First-principles data

ThFe₂ (Fd3̄m) (using the ThOs₂ cell parameters) was studied in DFT (r2SCAN), where its net spin moment equals 1.42 μB per atom. Fe₇Co (Im3̄m) ((001) biaxial strain, ε = +2%) was studied in DFT (r2SCAN), where its net spin moment equals 2.53 μB per atom. CaV₂F₈ (I4/mmm) was studied in PBE+U, where its net spin moment equals 0.36 μB per atom. MnVAs₂ (P3̄m1) was studied in DFT (r2SCAN), where its net spin moment equals 1.17 μB per atom. GdAgGe (P-62m) was studied in DFT-LDA, where its net spin moment equals 2.34 μB per atom. Within PBE+U, nickel oxide (R3̄m) is found to have a net spin moment of 0.00 μB per atom. Cr₂PCl (P4mm) was studied in DFT (PBE), where its net spin moment equals 0.00 μB per atom. Within DFT (PBE), rhombohedral bismuth ferrite (-3% biaxial (101̄0) strain at constant perpendicular cell length) (remark: not the ground state) is found to have a net spin moment of 0.66 μB per atom. In the lab, BiFeO3 (perovskite) shows a saturation moment per atom of 0.01 μB (in a saturating field, 5 K, weak ferromagnetism of canted antiferromagnet, epitaxial film, SQUID magnetometry). Within LAK, CoPtCu₆ (P6̄m2) is found to have a net spin moment of 0.22 μB per atom. NiV₂O₃F₆ (Cc) was studied in PBE+U, where its net spin moment equals 0.17 μB per atom. Within DFT-LDA, a 2D form of V₄SSeTe₆ is found to have a net spin moment of 0.08 μB per atom. Within vdW-DF, Hf₂Ti₂VN₅ (Imm2) is found to have a net spin moment of 0.11 μB per atom. Within DFT (PBEsol), FeNiO₂ (C2/m) (-2.25% uniaxial deformation along [010]) is found to have a net spin moment of 0.00 μB per atom. Within DFT (PBEsol), PbRuO3 (Pm-3m) is found to have a net spin moment of 0.24 μB per atom. SrCoV₃O₈ (R3̄m) was studied in PBE+U, where its net spin moment equals 0.00 μB per atom. Within DFT (PBEsol), CsCl-type CoFe is found to have a net spin moment of 2.21 μB per atom. When CoFe (Pm-3m) is measured, the saturation moment per atom is 2.4 μB (nearly complete atomic order).